Calculated properties

| Formula | Space group | Theory | Result |
|---|---|---|---|
| AgKO2Tm | No. 11 | PET-OMat, harmonic, on a structure that the potential relaxed and DFT didn't | frequency of the softest zone-centre optic mode with a machine-learning interatomic potential (negative when imaginary) 15 cm⁻¹; ω_max(Γ) (MLIP, no LO-TO splitting) 504 cm⁻¹; minimum phonon frequency over cell-doubling q-points with a machine-learned interatomic potential (negative values denote imaginary frequencies) -32 cm⁻¹; largest imaginary phonon frequency from a machine-learning potential (given as negative, 0 if none) -32 cm⁻¹; highest phonon frequency from a machine-learned interatomic potential 521 cm⁻¹ |
| C2Co3Cr6NiSi2 | No. 166 | DFT-r2SCAN | cell volume per atom 10.6 Å^3/atom |
| Fe2AgGe | P3 | DFT-r2SCAN | E_form -0.01 eV atom⁻¹ |
| Cu2AuSn | Pmmn | DFT-PBEsol | cell volume per atom 15.4 Å^3/atom |
| Fe2Rh3Sn3Ti3 | No. 156 | DFT-PBEsol | calculated density 8.89 g/cc; energy relative to competing phases 18 meV atom⁻¹; electronic density of states at the Fermi level N(EF) 0.63 per eV per atom |
| As3Rh4 | No. 62 | DFT-HSE06 | HSE06 bulk modulus 198 GPa; shear modulus (HSE06) 70 GPa; Young's modulus E from the HSE06 hybrid functional 188 GPa |
| Ta3CoB4 | Pmmm | DFT-r2SCAN | cell volume per atom 10.4 Å^3/atom |
| NbNi2Si | No. 31 | DFT-r2SCAN | cell volume per atom 12.6 Å^3/atom |
| BeCo4Fe2Ni (001) | No. 123 | DFT-r2SCAN | surface energy 2.63 J/m^2 |
| IrO5Sc2 | No. 9 | DFT-r2SCAN | E_form -2.68 eV atom⁻¹ |
| Fe3Si2Y | No. 191 | DFT-r2SCAN | magnetic moment per atom 0.00 μB/atom |
| NbSiO4 | I41/amd | DFT-r2SCAN | cell volume per atom 10.7 Å^3/atom |
| CoN2W | No. 63 | DFT-r2SCAN | B0 204 GPa |
| O7Sc2Tc2 | No. 227 | DFT-r2SCAN | stabilization energy of the best altermagnetic state over the best non-altermagnetic state -5.4 meV per magnetic atom |
| CuFeNi2 | No. 123 | DFT-r2SCAN | calculated density 8.83 g/cc; energy relative to competing phases 74 meV atom⁻¹; cohesive energy Ec 4.48 eV atom⁻¹; electronic density of states at the Fermi level N(EF) 0.58 per eV per atom |
| PNO5 | I-4 | r2SCAN+rVV10 | calculated density 2.24 g/cc; energy relative to competing phases 56 meV atom⁻¹; cohesive energy Ec 4.36 eV atom⁻¹ |